At the GGA-PBEsol level, the band of the O-H stretch of hydrogen-bonded OH bonded to two Zr (the higher in wavenumber of 2 such; 2 modes per cell) at the reacting site after the step O-H* + SiMe3(NMe2) → O-SiMe3* + HNMe2 on hydroxylated monoclinic ZrO₂(001) (bridging OH density 7.5 nm⁻²) (in-plane cell area of 1.1 nm²) (remark: the product may have lower forms) shows an average bond length for the stretching mode of 1.000 Å.

According to r²SCAN+rVV10, the etch step CF3I(g) → CF3 (on 1 O and 2 Sr) + I (on 2 Sr), with the surface's Ti-O, Sr-O and Sr-O parted (CF3I breaking its C-I bond) on (001)-oriented tetragonal SrTiO₃ with a clean SrO-terminated surface (surface area of 1.21 nm² per cell) has an I-C separation at the saddle point (bond broken in the reaction) of 2.52 Å and a lower bound on the imaginary-mode wavenumber of the transition state of 285 1/cm.

According to HSE, an As DB (backed by 2 Ga) near the Al₂O₃/GaAs(001) interface (As-terminated GaAs) (0.7 Å into the GaAs from interface 1, the upper As-terminated (001) face of GaAs against Al2O3, total charge -1, reaction: As-H + H in a bond of the channel → bare As + H2) (remark: one path at one site in one model; the bonds that change differ from those named; the H2 is bound to the site; an end point may not be fully relaxed; more than one step, with one saddle converged; not checked against measurements) has an energy of the transition state relative to the neutral dangling bond alone, H2 in the gas and an electron at the conduction edge of GaAs of 0.06 eV.

At the r²SCAN level, an O atom (bonded to 2 In and 1 Ga; 3.00 Å from the defect) at interstitial H (charge -1; as H on metal; nearest metals In at 1.8 Å, In at 2.7 Å, Zn at 2.8 Å, Zn at 2.9 Å and Zn at 3.5 Å) in a-In–Ga–Zn–O with cation ratio In:Ga:Zn = 2:1:1 (remark: not checked against measurements; a learned potential made the glass; usually not the lowest form at this charge; without the cell's charged background, about 0.2 eV higher per unit of positive charge; with the core hole its sign may differ) shows an initial-state oxygen 1s core-electron binding energy minus its mean value in the film without defects of -0.06 eV and a defect-induced initial-state shift in the O 1s binding energy of the same atom of -0.22 eV.

At the r²SCAN level, interstitial oxygen near the interface of amorphous Al₂O₃ on (2̄01) β-Ga₂O₃ (a-Al₂O₃ side, 3.1 Å from interface 1, nearest neighbors 2 Al and 1 O (q = +2), 3 Al (q = -2)) (remark: one site in one model; a metastable level in HSE06; its depth differs with its charge; the same calculation in HSE06 missed its lab check) shows an ε(0/-1) above the β-Ga₂O₃ valence band maximum of 2.19 eV and an ε(-1/-2) above the β-Ga₂O₃ valence band maximum of 1.82 eV.

According to HSE, La at the Al position complexed with an O self-interstitial in sapphire (alumina) (charge -1, spin 1/2, about C1 symmetry, nucleus: Al with 6 O at 1.80 to 2.05 Å, 2.41 Å from the atom with the most spin) (remark: this charge is never the stable one) has a ²⁷Al quadrupolar coupling constant of -6.62 MHz, an EFG asymmetry (Vxx − Vyy)/Vzz of 0.81, an integrated spin magnetization in the atom's Voronoi volume of -0.006 electrons, a Ns↑ − Ns↓ in the atom's PAW sphere of -0.002 electrons, a local p-channel spin population (PAW-sphere projection) of -0.003 electrons and a d-projected spin magnetization within the atom's PAW sphere of -0.001 electrons.

According to r²SCAN ΔSCF on r²SCAN+rVV10 geometries, a surface Ru atom (bonded to 9 Ru, and to N, Co and C of the adsorbate; level with the adsorbate-free surface's top heavy atom) beside intact adsorbed Co(CO)3(NO) on pristine Ru(0001) (adsorbed at an areal density of 0.99/nm²) (remark: its lab check passed, but had no case like this; partly dissociated, with a bond stretched by over 18%) has a Ru 3d5/2 core-level binding energy (CLBE, Fermi-level reference, aligned to one measured peak) of 279.86 eV, a Ru 3d5/2 chemical shift referenced to the substrate's own Ru 3d5/2 line of -0.13 eV, an initial-state contribution to the Ru 3d5/2 core-level shift relative to the substrate peak of -0.15 eV and a ΔBE_final(Ru 3d5/2) vs. substrate peak of 0.02 eV.

According to PBEsol at r²SCAN's lattice, B at the Si position complexed with a C-on-Si antisite in β-silicon carbide (3C polytype, charge 0, Cs symmetry, local vibrational mode: the 2nd highest of 6, mostly of atoms other than the defect's C and B, in a phonon gap) (remark: its lab check passed, but had no case like this) has a harmonic vibrational frequency of 702 1/cm.

At the r²SCAN + Kubo-Greenwood on PBEsol geometries level, amorphous-phase Ti₃₀Si₄₅O₂₅ (generated by the melt-quench method, ionic motion neglected) (remark: this method missed its lab check on glasses; glasses richer in Si come out far too low; its elements have begun to separate, so it may depend on the cell's size; a learned potential made the glass) shows a ρ0 of 268 μΩ cm.

At the HSE level, N_O close to the interface of the a-SiO₂/a-InGaZnO₄ heterostructure, model no. 2 (at a depth of 3.5 Å in amorphous InGaZnO₄ from interface 1) (remark: one site in one model; a metastable level; the glass itself may hold the carrier; this method missed its lab check) shows an Et − Ev (0/-1), a-InGaZnO₄ of 0.97 eV.

At the HSE06-D3(BJ)//r²SCAN+rVV10 level, the reaction Zr* + 4 F* + 3 HCl(g) → Zr vacancy + ZrFCl3(g) + 3 HF(g) at a top Zr atom (originally bonded to 6 F; already out on the surface, 6.4 Å from its lattice site) on fluorinated m-ZrO₂(1̄11) with 18.0 F/nm² (rebuilt surface structure, A_cell = 1.33 nm²) (remark: r2SCAN+rVV10 missed its lab check on which materials etch; the surface has many rebuilt forms, and lower ones may exist; the surface is metastable, as it has a lower form) shows a ΔE_rxn per atom removed (overall reaction) of 2.89 eV.

According to r²SCAN on HSE06 geometries, Mg at the Si position complexed with interstitial K in α-quartz silica (P3₂21) (charge 0, spin 1/2, about C1 symmetry, nucleus: O with 2 Si at 1.64 to 1.66 Å and 1 K at 2.77 Å, 5.01 Å from the atom with the most spin) (remark: HSE06, which gave the structure, may spread the hole too far) has an e²qQ/h for ¹⁷O of -5.44 MHz and an integrated spin magnetization in the atom's Voronoi volume of 0.012 electrons.

According to r²SCAN+rVV10, a neighbouring Nb_Mo + O_Se defect pair in a free-standing 2H-MoSe₂ monolayer (remark: not checked against measurements) has an Eb (energy released on pairing) for neutral defects of 0.33 eV.

At the DD-RSH-CAM level, Zn at the Al position in Al₄Sb₃As (P4̄3m) (chemically ordered alloy) shows a Zn–As nearest-neighbour bond length for charge 0 of 2.48 Å, a zinc displacement from the lattice site in the 0 charge state of 0.12 Å, a Zn–As nearest-neighbour bond length for charge -1 of 2.52 Å and a zinc displacement from the lattice site in the -1 charge state of 0.02 Å.

According to HISS, an O vacancy near the interface of HfO2/SiO2 on Si(001) (model 2) (d = 0.0 Å into Si, interface 1: upper Si(001)/SiO₂) (remark: one site in one model; shallow levels aren't counted) has a q for all EF within the Si band gap of 0.00 e.

At the LAK on r²SCAN geometries level, an In atom (bonded to 6 O; 3.89 Å from the defect) at an O vacancy with one H 2.7 Å away (charge -1; as H on metal; the missing O was bonded to 2 In and 1 Zn; the metals nearest to the vacant site are Zn at 1.7 Å, In at 1.7 Å, In at 2.3 Å, Zn at 3.2 Å and In at 3.3 Å) in low-density a-InGaZnO₄ model with ρ = 5.53 g·cm⁻³ (remark: such values missed their lab check, which had only other elements; a learned potential made the glass; metals trap two of the electrons, and in HSE06 such forms are almost never as stable as charge +1; the sign means little, as η is near 1) shows a quadrupole coupling constant C_Q of ¹¹⁵In of 320 MHz.

According to HSE06 ΔSCF on r²SCAN+rVV10 geometries, a C atom (in C5H8N2; bonded to 3 H and N; one of 2 alike) of reacted 1,3-dimethylimidazol-2-ylidene (turned into C5H8N2O (with O from the slab, with no bond to the surface)) on clean Cu₂O(111) surface (adsorbed at an areal density of 0.81/nm²) (remark: its lab check passed, but had no case like this; another termination may be more stable; the surface is metastable, as it has a lower form; includes a rearrangement of the slab; other products may be lower) has a C 1s BE (vs. E_vac of the adsorbate-free surface, one-point calibration to experiment) of 291.79 eV.

According to HSE06 ΔSCF on r²SCAN geometries, Ba at the Hf position complexed with an O vacancy in baddeleyite-type hafnium oxide (charge -2, on the O site with 3 Hf at 2.04 to 2.14 Å, atom: O with 2 Hf at 1.94 to 2.04 Å and 1 Ba at 2.39 Å, 2.4 Å from the defect) (remark: such values missed their lab check) has an O 1s BE shift referenced to the same crystallographic site in the pristine host of -1.15 eV and a ΔEB(O 1s) relative to the perfect-crystal O site average of -1.41 eV.

According to harmonic transition-state theory on RPBE//rev-vdW-DF2, the step N₂H₄* + Cl* → NH₂NH* + HCl* on Ir(111) with a preadsorbed Cl coverage of 7.8 nm⁻² (in-plane cell area 1.03 nm²) (remark: the barrier may be too high, as the path starts above the reactants' lowest state; the layer rearranges into a higher form than its reference, and a lower one may exist; the search may have missed a lower arrangement of the layer) has a log10 of the backward rate constant in site⁻¹ s⁻¹ at 300 °C and unit coverages of 8.4.

According to HSE, Fe at the Ga position complexed with Sn at the Ga position in wurtzite gallium nitride (charge 0, spin 2, about Cs symmetry, nucleus: Ga with 4 N at 1.92 to 1.96 Å, 3.08 Å from the atom with the most spin, mean of 2 alike) (remark: the isotropic part lacks core polarization) has an isotropic hyperfine parameter a(⁶⁹Ga) of 7.23 MHz and an axial hyperfine coupling constant b of ⁶⁹Ga (with A∥ = a + 2b) of 0.69 MHz.

According to RPBE, hydrogen volume diffusion in crystalline fcc copper (remark: the same calculation in r2SCAN missed its lab check) has a ΔEm, H interstitial of 0.31 eV.

According to HSE, an O atom (bonded to 1 Si at 1.60 Å and 1 Ga at 1.80 Å with an angle of 118°; 5.2 Å from the defect's centre; 1.1 Å into the amorphous SiO2 from the interface at the Ga face (0001) of GaN) at an O vacancy with added H (charge -1; 0.9 Å into the amorphous SiO2 from the interface at the Ga face (0001) of GaN) in a stack of SiO₂/GaN (polar faces) (remark: one small model of the interface; atoms move off their sites) has a ground-state IAO charge of O of -0.88 e.

According to r²SCAN on HSE06 geometries, Li on Al's site next to S on N's site in wurtzite AlN (P63mc) (charge +1, spin 1, about Cs symmetry, nucleus: N with 4 Al at 1.88 to 1.90 Å, 2.91 Å from the atom with the most spin, mean of 2 alike) (remark: in a test radical the isotropic part was over 25% off the all-electron value) has a ¹⁴N isotropic hyperfine coupling constant of 1.96 MHz and a nitrogen-14 anisotropic hyperfine parameter (A∥ − a)/2 of 1.41 MHz.

At the ωB97M-V/C-PCM//B3LYP-D4 level, H₃PO₄-mediated In–O bond scission in the In₂O₃ model cluster InF₂(H₂O)-OIn(OH)₂(H₂O) in water (3 additional explicit H₂O, etchant at 1 mol L⁻¹, path starting with binding of the new group at the metal center) (remark: this method missed its lab check; the change with temperature is unreliable; the metal has fewer neighbors than in many solids, so may react far more easily than its film; the metal may hold too few waters; ωB97M-V's barriers on metals are below measured ones; forms with a further bridge, which can be much lower, were left out) shows a log10 of the per-bond transition state theory rate in s⁻¹ at 80 °C in 1 M etchant of 5.9 and a log10 of the per-bond transition state theory rate in s⁻¹ at 160 °C in 1 M etchant of 7.1.